Simulation summary

Compound & Symmetry & System & Method & Remark & ⁹¹Zr hyperfine interaction tensor eigenvalue closest to zero [MHz] & Intermediate-magnitude principal value of the ⁹¹Zr hyperfine tensor [MHz] & Largest-magnitude principal value of the ⁹¹Zr hyperfine tensor [MHz] \\
\hline
ordered Hf0.5Zr0.5O2 & Pc, monoclinic & Al_Zr-Ta_Hf pair, polar orthorhombic phase, Hf and Zr in alternate (001) planes, charge +1, spin 1/2, about C1 symmetry, nucleus: Zr with 7 O at 2.04 to 2.30 Å, 3.67 Å from the atom with the most spin & HSE06 hybrid DFT & hardly checked against measurements for such a metal; a lower, rearranged state exists; the isotropic part is numerically unsure by about 3 MHz; the isotropic part lacks core polarization & 2.44 & 2.68 & 3.01 \\